Calculated properties

Compound & Space group & System & Functional & Remark & Result \\
\hline
aluminum nitride & - & K incorporated on the Al sublattice (K_Al), charge -1, spin 1/2, about Cs symmetry, nucleus: Al with 4 N at 1.88 to 1.91 Å, 3.19 Å from the atom with the most spin & PBEsol on HSE06 geometries & the isotropic part lacks core polarization & isotropic component of the aluminum-27 hyperfine interaction 0.56 MHz; ²⁷Al dipolar hyperfine coupling b (A∥ = a_iso + 2b) 0.61 MHz \\
bare (0001)-oriented cobalt surface & - & S atom (bonded to 3 O and C) of intact adsorbed MeSO3H, adsorbed at an areal density of 1.19/nm² & RPBE ΔSCF on r²SCAN+rVV10 geometries & not checked against measurements; at best metastable, as a reacted form is lower & core-level S 2p3/2 binding-energy shift (relative to S bonded to 3 O and C in gaseous MeSO3H, after adding the adsorbate-free surface's work function) -1.46 eV \\
gaseous SeMe(NHtBu) & - & name: (tert-butylamido)(methyl)selenium & binary-encounter-Bethe (BEB) theory on Hartree-Fock orbitals with an ωB97M-V threshold & not checked against measurements & electron ionization (EI) cross-section peak energy 72 eV \\
AlH(Me-amd) adsorbed on Al/Cu-terminated θ-CuAl2(101) & - & Me-amd: N,N'-dimethylacetamidinate & rev-vdW-DF2 & this method missed its lab check & formation energy w.r.t. Al(s) + CH₄(g) + NH₃(g) + H₂(g) 2.63 eV \\
α-aluminum oxide & #167 & Sb incorporated on the Al sublattice (Sb_Al), q = +2 & HSE06 (partly with r²SCAN force constants) + T-matrix & not checked against measurements; the defect's scattering is probably a little low; a charged defect's resonance can depend on the cell's size & lowest phonon resonance frequency (sharp or broad resonance) in the scattering phase shifts 5.3 THz \\
ordered Hf₀.₅Zr₀.₅O₂ & #7 & Y incorporated on the Hf sublattice (Y_Hf), polar orthorhombic phase, Hf and Zr in alternate (001) planes, charge 0, spin 1/2, about C1 symmetry, nucleus: Zr with 7 O at 2.05 to 2.23 Å, 3.16 Å from the atom with the most spin & r²SCAN on HSE06 geometries & a lower, rearranged state exists; the defect's images may have set the spin's place & quadrupolar coupling constant of ⁹¹Zr 17.2 MHz; ∫(ρ↑ − ρ↓) dV over the atom's Voronoi cell -0.006 electrons \\
bare Ag(111) & - & band of the rock of CH3 bonded to Si (mixed with the antisymmetric Si-C stretch of CH3 bonded to Si; the 2nd highest in wavenumber of 3 such; 2 modes per cell) at the reacting site after the step SiMe3(NMe2) → SiMe3* + NMe2*, 1.2 nm² cell & r²SCAN+rVV10 & not checked against measurements; the product may have lower forms & IR band intensity per simulation cell (electric field along the surface normal) 0.1 km/mol \\
vacancy on the Si site near the interface of SiO₂ and relaxed Si₀.₂₅Ge₀.₇₅ (001) & - & 1.0 Å into the Si0.25Ge0.75 from interface 1, at a site bonded to 1 Ge + 1 O + 2 Si & HISS & one site in one model; includes a wider rearrangement of the stack; not converged with the cell's size; the same calculation in HSE06 missed its lab check & thermodynamic charge-state transition energy (-1/-2) from the valence band top of Si₀.₂₅Ge₀.₇₅ 0.96 eV \\
a single Co adatom on Cu(111) with Pt in a quarter of its top layer & - & - & transition-state theory on r²SCAN+rVV10 & not checked against measurements; the added element's arrangement is assumed & rate constant k_hop(25 °C) per path, easiest direction 2.4e+09 s⁻¹; rate constant k_hop(100 °C) per path, easiest direction 9.8e+09 s⁻¹; rate constant k_hop(250 °C) per path, easiest direction 4.8e+10 s⁻¹; rate constant k_hop(400 °C) per path, easiest direction 1.2e+11 s⁻¹ \\
NiSi(010) (clean surface, Pnma indexing, b = shortest axis) & - & N atom (bonded to 2 C and Ta, and to Ni of the surface) of intact adsorbed Ta(NMe2)5, adsorbed at an areal density of 0.44/nm² & r²SCAN ΔSCF on r²SCAN+rVV10 geometries & its lab check passed, but had no case like this; the thin slab distorts; the surface is metastable, as it has a lower form; at best metastable, as a reacted form is lower & N 1s binding energy (referenced to the Fermi level, calibrated to one measured line) 398.54 eV \\
Cl-terminated α-cristobalite SiO₂(101) (4.9 Cl nm⁻²) & - & etch step (*O)2SiCl2 + HCl(g) → (*O)SiCl3 + *OH (HCl breaking the Si-O back bond; once the site has reacted with 1 HCl), A_cell = 1.63 nm² & HSE06-D3(BJ)//r²SCAN+rVV10 & r2SCAN+rVV10 missed its lab check on barriers & activation barrier relative to the adsorbed reactants 1.60 eV; saddle-point energy relative to the separated-reactant asymptote 1.45 eV; reverse barrier height 0.52 eV; overall activation energy (maximum energy increase from any state to any subsequent state) 1.60 eV \\
monoclinic ordered Ga₀.₁₂₅Al₀.₈₇₅N & #8 & C incorporated on the Al sublattice (C_Al), ordered alloy, Wyckoff position 4b, coordinated by 4 N at an average distance of 1.89 Å & r2SCAN meta-GGA & - & net atomic charge of C from Bader analysis, defect charge state -2 -0.12 e; net atomic charge of C from Bader analysis, defect charge state -3 -0.42 e \\
reaction Ru(CH2CHCHCH2)(PhEt)* → Ru(cyclo[C(CH2CH2)CHCHCHCHCH])(CH2CHCHCH2)* + H* on Ru(10-15) precovered with 1.2 PhEt per nm² & - & 1.69 nm² cell, PhEt: ethylbenzene & r²SCAN+rVV10//rev-vdW-DF2 & the same calculation in rev-vdW-DF2 missed its lab check on clean surfaces' barriers; an adsorbate's ring lies on the surface, and has nearly left its metal; the barrier may be too high, as the path starts above the reactants' lowest state & activation energy from the adsorbed reactant 0.91 eV \\
interstitial Ni in organosilicate glass (SiCOH) where methyl groups number one-third of the Si atoms & - & q = +2, EF = Eg/2 above the VBM, average of the lowest-energy sites of all cells & PBEsol on r²SCAN geometries & not checked against measurements; the glass is a bond-switching model & solution energy with bulk nickel as the reference state 5.58 eV; solution energy (atomic Ni reference) 0.12 eV \\
a-InGaZnO (In:Ga:Zn = 1:2:1) & - & Ga atom (neighbours O at 1.86, 1.87 and 1.90 Å; H at 1.56 Å; nearest metal Ga at 2.99 Å; 1.56 Å from the defect) at interstitial H (charge -1; as H on metal; nearest metals Ga at 1.6 Å, Zn at 2.2 Å, Zn at 2.6 Å, Ga at 3.1 Å and Ga at 3.2 Å) & r2SCAN meta-GGA & not checked against measurements; a learned potential made the glass; usually not the lowest form at this charge; includes a lasting rearrangement of the glass; without the cell's charged background, about 0.2 eV higher per unit of positive charge; with the core hole its sign may differ & Ga 1s binding energy shift in the initial-state approximation, relative to the Ga mean in the pristine film -0.11 eV; change in the atom's initial-state Ga 1s binding energy on introducing the defect -0.11 eV \\
V_O in a-In-Mg-Zn-O (In:Mg:Zn = 3:1:2) & - & averaged over sites, EF = CBM, ½O₂ reference & HISS & a learned potential made the glass; not checked against measurements & energy of formation for charge state +2 3.34 eV \\